First-principles data

NiSi2 (space group Fm-3m), interstitial F, in the lowest form on its migration path / RPBE (remark: not checked against measurements) / isotropic elastic dipole (positive for lattice expansion) 5.1 eV
zinc-blende GaAs (space group F-43m), interstitial Ti, in the lowest form on its migration path / DFT-r2SCAN (remark: this method missed its lab check) / elastic dipole P at charge +1, Fermi level at the valence band maximum, with Pij = P δij (positive for expansion of the host) 6.1 eV
Cu (space group Fm-3m), Si on Cu's site / DFT-r2SCAN (remark: the same calculation in PBEsol missed its lab check) / isotropic elastic dipole (positive for lattice expansion) 0.8 eV
CsCl-type RuAl, Be_Ru / DFT-r2SCAN (remark: not checked against measurements) / isotropic elastic dipole (positive for lattice expansion) -2.0 eV
zinc-blende SiGe (space group F-43m), interstitial Co, an ordered alloy, in the lowest form on its migration path / DFT-PBEsol (remark: a rival form or path lies close; not checked against measurements) / elastic dipole P at charge +1, Fermi level at the valence band maximum, with Pij = P δij (positive for expansion of the host) 1.2 eV
Ge-I, vanadium interstitial defect, minimum-energy geometry along the jump path / DFT-r2SCAN (remark: this method missed its lab check) / elastic dipole P at charge +2, Fermi level at the valence band maximum, with Pij = P δij (positive for expansion of the host) 6.5 eV
Al (space group Fm-3m), Mn on Al's site / DFT-r2SCAN (remark: the same calculation in PBEsol missed its lab check) / isotropic elastic dipole (positive for lattice expansion) -2.3 eV
3C-SiC (space group F-43m), Mg on Si's site, in its lowest form at each charge / DFT-r2SCAN (remark: not checked against measurements) / elastic dipole P at charge -2, Fermi level at the valence band maximum, with Pij = P δij (positive for expansion of the host) 11.4 eV
rocksalt ZrN (space group Fm-3m), V_N / DFT-r2SCAN (remark: not checked against measurements) / isotropic elastic dipole (positive for lattice expansion) 0.4 eV
fcc Ni, Pd_Ni / RPBE (remark: this method missed its lab check) / isotropic elastic dipole (positive for lattice expansion) 5.9 eV
diamond cubic Si (space group Fd-3m), Te on Si's site, in its lowest form at each charge / DFT-HSE06 / isotropic elastic dipole in charge state 0 (positive for lattice expansion) 6.4 eV
face-centered cubic Pt, C_i, minimum-energy geometry along the jump path / RPBE (remark: the same calculation in PBEsol missed its lab check) / isotropic elastic dipole (positive for lattice expansion) 16.9 eV
fcc Rh, Mg_Rh / DFT-r2SCAN (remark: the same calculation in PBEsol missed its lab check) / isotropic elastic dipole (positive for lattice expansion) 2.9 eV
Au (space group Fm-3m), Zn on Au's site / DFT-r2SCAN (remark: the same calculation in PBEsol missed its lab check) / isotropic elastic dipole (positive for lattice expansion) -3.1 eV
B1 TaC, Si_Ta / DFT-PBEsol (remark: not checked against measurements) / isotropic elastic dipole (positive for lattice expansion) -7.1 eV
α-W, Mo_W / DFT-PBEsol (remark: this method missed its lab check) / isotropic elastic dipole (positive for lattice expansion) -0.7 eV